DFT results

formula, symmetry, functional, result, expt.
zinc titanium nitride (ZnTi3N2), P63/mmc, "phonons alone in PBEsol, at 300 K", mean free path of electrons at 300 K 6.9 nm, -
Ba2NiSi3, P-62m, "phonons alone in PBEsol, at 300 K", mean free path of electrons at 300 K 3.9 nm, -
intermetallic BaAg4Al6, P-6m2, "phonons alone in r²SCAN, at 300 K", "mean free path of electrons at 300 K 11.5 nm; phonon-limited resistivity at 300 K in r2SCAN, with any correction for spin-orbit coupling 19.66 μΩ cm", -
211 MAX phase Ti2AlC, -, "phonons alone in r²SCAN, at 300 K", mean free path of electrons at 300 K 15.7 nm; phonon-limited resistivity at 300 K 11.14 μΩ cm, resistivity = 40 μΩ cm (ceramic)
intermetallic Sr2CuGa7, P-4m2, "phonons alone in r²SCAN, at 300 K", "mean free path of electrons at 300 K 5.75 nm; phonon-limited resistivity at 300 K in r2SCAN, with any correction for spin-orbit coupling 32.14 μΩ cm", -
Sc5SeS5, C2/m, "phonons alone in PBEsol, at 300 K", mean free path of electrons at 300 K 6.4 nm, -
rock-salt tantalum(IV) carbide, Fm-3m, "phonons alone in PBEsol, at 300 K", mean free path of electrons at 300 K 4.8 nm, -
RhB (rhodium monoboride), P63/mmc, "phonons alone in PBEsol, at 300 K", mean free path of electrons at 300 K 25.3 nm, -
intermetallic Ta5Ga3, I4/mcm, "the Boltzmann equation for a metal (on r²SCAN's electron-phonon coupling, with PBEsol's spin-orbit correction)", "mean free path of electrons at 300 K 3.2 nm; phonon-limited resistivity at 300 K 56.24 μΩ cm; resistivity at 300 K of a square wire 8 nm wide in r2SCAN, with any correction for spin-orbit coupling 67.2 μΩ cm; Drude lifetime of the electrons at 300 K in r2SCAN, with any correction for spin-orbit coupling 7.5 fs; ratio of the highest to the lowest resistivity by direction in r2SCAN, with any correction for spin-orbit coupling 1.33; phonon-limited resistivity at 300 K along the best direction in r2SCAN, with any correction for spin-orbit coupling 51.57 μΩ cm", -
Zr2AlN MAX phase, -, "phonons alone in r²SCAN, at 300 K", mean free path of electrons at 300 K 7.07 nm, -
scandium lead sulfide (Sc3PbS), Cmcm, "phonons alone in PBEsol, at 300 K", mean free path of electrons at 300 K 3.5 nm, -
lanthanum zinc carbide (LaZnC), C2/m, "phonons alone in PBEsol, at 300 K", mean free path of electrons at 300 K 2.6 nm, -
scandium hafnium nitride (Sc3HfN4), Cmmm, "phonons alone in PBEsol, at 300 K", mean free path of electrons at 300 K 17.5 nm, -
hafnium mercury nitride (Hf2HgN), P63/mmc, "phonons alone in r²SCAN, at 300 K", mean free path of electrons at 300 K 9.0 nm, -
Sc3InO, Pm-3m, "phonons alone in PBEsol, at 300 K", mean free path of electrons at 300 K 5.9 nm, -
intermetallic Mg2Ga, P-62c, "phonons alone in PBEsol, at 300 K", mean free path of electrons at 300 K 6.8 nm, -
intermetallic Y3Rh2Au3, P-62m, "phonons alone in r²SCAN, at 300 K", mean free path of electrons at 300 K 6.92 nm, -
niobium phosphide (Nb3P), I-4, "phonons alone in PBEsol, at 300 K", mean free path of electrons at 300 K 1.3 nm, -
barium palladium antimonide (BaPd3Sb), Imma, "the Boltzmann equation for a metal (on r²SCAN's electron-phonon coupling, with PBEsol's spin-orbit correction)", "mean free path of electrons at 300 K 10.1 nm; phonon-limited resistivity at 300 K in r2SCAN, with any correction for spin-orbit coupling 37.97 μΩ cm; resistivity at 300 K of a square wire 8 nm wide in r2SCAN, with any correction for spin-orbit coupling 55.7 μΩ cm; Drude lifetime of the electrons at 300 K in r2SCAN, with any correction for spin-orbit coupling 18.4 fs; ratio of the highest to the lowest resistivity by direction in r2SCAN, with any correction for spin-orbit coupling 1.57; phonon-limited resistivity at 300 K along the best direction in r2SCAN, with any correction for spin-orbit coupling 29.99 μΩ cm", -
vanadium technetium silicide (VTc2Si), Fm-3m, "phonons alone in PBEsol, at 300 K", mean free path of electrons at 300 K 7.4 nm, -
tantalum nickel boride (TaNiB), Cmcm, "the Boltzmann equation for a metal (on r²SCAN's electron-phonon coupling, with PBEsol's spin-orbit correction)", "mean free path of electrons at 300 K 9.2 nm; phonon-limited resistivity at 300 K 21.93 μΩ cm; resistivity at 300 K of a square wire 8 nm wide in r2SCAN, with any correction for spin-orbit coupling 26.1 μΩ cm; Drude lifetime of the electrons at 300 K in r2SCAN, with any correction for spin-orbit coupling 18.6 fs; ratio of the highest to the lowest resistivity by direction in r2SCAN, with any correction for spin-orbit coupling 5.22; phonon-limited resistivity at 300 K along the best direction in r2SCAN, with any correction for spin-orbit coupling 14.09 μΩ cm", -
strontium cobalt silicide (SrCoSi), P4/nmm, "phonons alone in PBEsol, at 300 K", mean free path of electrons at 300 K 11.0 nm, -
intermetallic LuPtAl, Pnma, "the Boltzmann equation for a metal (on r²SCAN's electron-phonon coupling, with PBEsol's spin-orbit correction)", "mean free path of electrons at 300 K 7.34 nm; phonon-limited resistivity at 300 K in r2SCAN, with any correction for spin-orbit coupling 31.54 μΩ cm; resistivity at 300 K of a square wire 8 nm wide in r2SCAN, with any correction for spin-orbit coupling 41.3 μΩ cm; Drude lifetime of the electrons at 300 K in r2SCAN, with any correction for spin-orbit coupling 12.6 fs; ratio of the highest to the lowest resistivity by direction in r2SCAN, with any correction for spin-orbit coupling 2.42; phonon-limited resistivity at 300 K along the best direction in r2SCAN, with any correction for spin-orbit coupling 25.16 μΩ cm", -
intermetallic CaPb6Sn2, Immm, "phonons alone in PBEsol, at 300 K", mean free path of electrons at 300 K 2.3 nm, -
scandium nickel silicide (ScNi2Si3), I4/mmm, "phonons alone in PBEsol, at 300 K", mean free path of electrons at 300 K 5.7 nm, -